DFT results

Calculations on the band of the rock of CH3 bonded to Si (mixed with the antisymmetric Si-C stretch of CH3 bonded to Si; the 3rd highest in wavenumber of 3 such; 2 modes per cell) at the reacting site before the step O-SiMe3* + AlMe2(OiPr) → O-AlMe(OiPr)* + SiMe4 (earlier: SiMe3(NMe2) binds at O-H and loses NMe2 as HNMe2) on low-cristobalite SiO2(101) (single-silanol coverage: 4.9 nm⁻²) (1.6 nm² cell) with rev-vdW-DF2 (remark: not checked against measurements) yield an infrared intensity (per cell, field normal to the surface) of 0.5 km/mol.
With RPA+rSE@PBEsol//r2SCAN+rVV10, we obtain for Mo(CO)6 adsorbed on chlorinated m-HfO2(-111) (2.3 nm⁻² terminal Cl, 6.9 nm⁻² bridging Cl) (coverage 0.76 per nm², intact) (remark: not checked against measurements) an adsorption energy (negative if bound) of -0.48 eV.